First-principles data

[r2SCAN+rVV10] free-standing Hf0.5Zr0.5O2 slab (parent phase: monoclinic P21/c, orientation: (-111), cation layers: 5), alternating Hf/Zr planes, under +3% in-plane biaxial strain, no adsorbates (remark: not checked against measurements): in-plane stress along the 6.93 Å cell edge in the bulk crystal at the same strain (tensile positive) = 9.50 GPa, in-plane stress σ orthogonal to the 6.93 Å cell vector (bulk reference at the same strain, + tensile, − compressive) = 11.53 GPa, absolute value of the bulk shear stress τxy at the film's strain (x along the 6.93 Å lattice vector, z along the film normal) = 1.39 GPa, surface stress fxx (x along the 6.93 Å cell edge, tensile > 0) = 4.26 N/m, surface stress in the in-plane direction orthogonal to the 6.93 Å edge of the surface cell (positive values tensile) = 2.29 N/m, shear surface stress abs(f12) (axis 1 along the 6.93 Å lattice vector) = 0.03 N/m